According to PW91, YFe2Si2 in I4/mmm (-1% biaxial strain in the (001) plane) has a mean density of states in a window of roughly ±0.2 eV centred on E_F of 0.965 states/eV per atom.
According to WC, WCo2 in Fd-3m has a mean density of states in a window of roughly ±0.2 eV centred on E_F of 1.645 states/eV per atom.
According to r2SCAN, GaAlNP in R3m has a formation enthalpy of -0.52 eV per atom.
At the LDA level, a free-standing 2D crystal of ZrSn3S8 shows a harmonic average of the effective mass of holes over crystal directions of 0.354 m_0.
At the PBE level, SnSiO4 in P-42_1m shows a static k value of 17.3.
At the GW (G₀W₀@PBE) level, tin monosulfide (SnS) in Pnma (+2% uniaxial strain along [001]) shows a theoretical smallest direct gap of 1.112 eV. As measured, unstrained SnS (orthorhombic, Pnma) has a smallest direct gap of 1.3 eV (approximate).
At the PBE+rVV10L level, hcp aluminum in P6_3/mmc (remark: without LO-TO splitting) shows a highest-frequency Γ mode without LO–TO splitting of 296 cm⁻¹.
According to MS2, B2 PdAl in Pm-3m has a V/N of 14.2 Å^3/atom.